DFT results

Ga4AlInN6 (space group Cmmm), -0.8% uniaxial strain along [001] / PBEsol (remark: without LO-TO splitting) / highest-frequency Γ mode without LO–TO splitting 699 cm-1
Lu3Cu3SeS5 (space group P31m) / PET-OMat-S (machine-learned potential) (remark: without LO-TO splitting) / highest-frequency Γ mode without LO–TO splitting 333 cm-1
rhombohedral Ag3Ca2Ga (space group R-3m) / PBEsol (remark: without LO-TO splitting) / highest-frequency Γ mode without LO–TO splitting 198 cm-1
tetragonal HfN2Pr2S2 (space group I4/mmm) / MACE-MPA-0 (machine-learned potential) (remark: without LO-TO splitting) / highest-frequency Γ mode without LO–TO splitting 542 cm-1
orthorhombic MnO4V (space group Cmmm) / PET-OMat-S (machine-learned potential) (remark: without LO-TO splitting) / highest-frequency Γ mode without LO–TO splitting 672 cm-1
PtPd2Au (space group P4/mmm) / LDA (remark: without LO-TO splitting) / highest-frequency Γ mode without LO–TO splitting 212 cm-1
rhombohedral Co3Mg2Ti2 (space group R3m) / SevenNet-l3i5 (machine-learned potential) (remark: without LO-TO splitting) / highest-frequency Γ mode without LO–TO splitting 343 cm-1
La4SnPTe2 (space group P2/m) / MACE-MPA-0 (machine-learned potential) (remark: without LO-TO splitting) / highest-frequency Γ mode without LO–TO splitting 197 cm-1